Simulation summary

| Formula | System | Method | Remark | Thermodynamically stable charge state with E_F at the valence band maximum of amorphous InGaZn4O7 [e] | Thermodynamically stable charge state for E_F at the a-InGaZn4O7 CBM [e] |
|---|---|---|---|---|---|
| interstitial-type O defect near the boundary of non-crystalline HfO2 on non-crystalline InGaZn4O7 | 0.1 Å deep into amorphous InGaZn4O7 (interface 2), Q = +2 bonded to 2 O, Q = -2 bonded to 1 Ga + 1 Hf + 1 Zn | HSE06 hybrid DFT | one site in one model; shallow levels aren't counted | 2 | -2 |